Simulation summary

reaction Al(iPr-amd)Cl* → Al(iPr-amd)* + Cl* on Al-terminated NiAl(100), iPr-amd: N,N'-diisopropylacetamidinate by rev-vdW-DF2 → breaking Al-Cl bond distance at the TS 2.40 Å, absolute value of the transition-state imaginary frequency, frozen slab 79 cm^-1, ZPE correction to E_a,fwd -0.01 eV